Q: What does r2SCAN on HSE06 geometries give for Sn_{Hf}-Nb_{Hf} in monoclinic HfO2 (charge 0, spin 1/2, about C1 symmetry, nucleus: Nb with 7 O at 1.98 to 2.27 Å, part of the defect and with the most spin) (remark: not checked against measurements)?
A: The eQV_zz/h of the ⁹³Nb nucleus is 116 MHz.